First-principles data

When CdTiN2 in P3m1 is calculated with TASK, the hole effective mass (harmonic mean over directions) is 0.402 m₀.
When CaBNO5 in P3121 is calculated with r2SCAN, the hole effective mass (harmonic mean over directions) is 1.468 m₀.
We ran PBEsol on Tl3WO3F3 in R3 (at 2 gigapascals) and found that its hole effective mass (harmonic mean over directions) is 1.871 m₀.
When Ba2PbMoO6 in C2/m is calculated with r2SCAN (remark: doubtful), the hole effective mass (harmonic mean over directions) is 0.389 m₀.
We ran optB88-vdW on C6H8Br4Hg2N2 in P-1 (in the C6H8Cl4Hg2N2 lattice) (remark: doubtful) and found that its hole effective mass (harmonic mean over directions) is 1.376 m₀.
When C6H18AlCl3N2 in Pnma (ε_[100] = +2%, uniaxial) is calculated with HSE06+D3 (remark: doubtful), the hole effective mass (harmonic mean over directions) is 3.022 m₀.
We ran r2SCAN+D3(BJ)-ATM on Ti4N2O5 in I4cm (in the Zr4N2O5 lattice) and found that its hole effective mass (harmonic mean over directions) is 1.747 m₀.
When AlGeS3 in P-31m is calculated with r2SCAN+D3(BJ), the hole effective mass (harmonic mean over directions) is 1.045 m₀, the VRH shear modulus G is 21.57 GPa, the VRH-averaged elastic modulus E is 55.08 GPa, the c11 is 166.5 GPa and the c12 is 41.36 GPa.
When Mg2MoO5 in Cmcm is calculated with r2SCAN, the hole effective mass (harmonic mean over directions) is 1.754 m₀.
We ran mBEEF on Cd2Zn2Se3Te in C2 (biaxially strained by -0.5% in the (001) plane) (remark: doubtful: the result may have an error that comes from the set-up or the analysis) and found that its hole effective mass (harmonic mean over directions) is 0.266 m₀.
When PS3F in Pc is calculated with rev-vdW-DF2, the hole effective mass (harmonic mean over directions) is 1.116 m₀.
When Ba2PbTeO6 in C2/m is calculated with LAK, the hole effective mass (harmonic mean over directions) is 0.869 m₀.